Calculated properties

Calculations on monoclinic AlBaSbSe4 in P2_1/m with r²SCAN+rVV10 yield a stiffness coefficient c11 of 26.3 GPa, a stiffness coefficient c12 of 8.5 GPa, a stiffness coefficient c13 of 19.3 GPa, a stiffness coefficient c22 of 67.9 GPa, a stiffness coefficient c23 of 9.8 GPa and a stiffness coefficient c33 of 51.2 GPa.